Calculated properties

We ran r2SCAN on CsTlTiO3 (Cmcm) and found that its electrons per atom (filled shells, Cs 5p) is 5.9, its band centre from the valence band top (filled shells, Cs 5p) is -7.89 eV, its electrons per atom (filled shells, Tl 6s) is 1.7, its band centre from the valence band top (filled shells, Tl 6s) is -3.34 eV, its electrons per atom (filled shells, Tl 6p) is 0.8 and its band centre from the valence band top (filled shells, Tl 6p) is -2.52 eV.